Computed values

Compound  Symmetry  System  Functional  Remark  Result  observed
BaMn2Pb2  I4/mmm, tetragonal  -  WC  -  density of states within about 0.2 eV of the Fermi energy 0.412 states/eV per atom; maximum local spin moment 3.656 Bohr magnetons  -
Cs2NaNbOF5  I4mm, tetragonal  +1% strain applied along the [110] axis  TM  -  density of states within about 0.2 eV of the Fermi energy 0.544 states/eV per atom  -
PbZnS2  I-42d, tetragonal  -  r2SCANh  -  theoretical lowest direct band-gap energy E_dir 2.280 eV  -
Ir2Co3PtAl2  Pmmm, orthorhombic  -  DFT (r2SCAN)  -  volume per atom 13.2 Å^3/atom  -
NaSnAs  P63mc  -  hybrid DFT (HSE06)  doubtful: it includes the strain energy of another functional's geometry  E_f -0.37 eV/atom  -
IrAsTe  Pca21, orthorhombic  -1.5% strain applied along the [010] axis  DFT (r2SCAN)  -  volume per atom 19.8 Å^3/atom  -
Co3CuAl4  P2/m, monoclinic  -  PET-OMat-S (machine-learned potential)  without LO-TO splitting  highest-frequency Γ mode without LO–TO splitting 389 cm-1  -
LiLuNiSn  F-43m, cubic  -  PET-OMat-S (machine-learned potential)  without LO-TO splitting  highest-frequency Γ mode without LO–TO splitting 370 cm-1  -
Au2CdSiSe3Te  Cm  -  hybrid DFT (HSE06)  -  electron effective mass m* 0.13 m_0  -
Ga2O3 (gallium sesquioxide)  Pnma, orthorhombic  +1.5% strain applied along the [100] axis  TPSSh  -  theoretical lowest direct band-gap energy E_dir 2.760 eV  unstrained Ga2O3 (β, C2/m): smallest direct gap = 4.9 eV (ARPES)
KMnBiCl6  P312, trigonal  FM  DFT-PBEsol  -  maximum local spin moment 4.407 Bohr magnetons  -
CaFeSb2O6  R3, rhombohedral  keeping the CaFeBi2O6 lattice  CAM-B3LYP  -  maximum local spin moment 3.684 Bohr magnetons; median energy of optical transitions 11.56 eV  -
Ba5Ga5Sn  P-6m2, hexagonal  -  hybrid DFT (HSE06)  -  theoretical VBM–CBM gap 0.00 eV  -
La3Mg4Lu  P4/mmm, tetragonal  biaxial ε∥ = +0.75%, (001) plane  DFT-PBEsol  -  density of states within about 0.2 eV of the Fermi energy 0.994 states/eV per atom; strain energy 0.450 meV atom⁻¹; average in-plane stress (σxx + σyy)/2 (tensile > 0) 0.301 GPa  -
Na2MnSnSe4  I-4, tetragonal  -  hybrid DFT (HSE06)  -  theoretical VBM–CBM gap 2.18 eV  -
Lu2RuIr  Fm-3m  on the lattice of Sc2RuIr  DFT (r2SCAN)  -  theoretical VBM–CBM gap 0.00 eV  -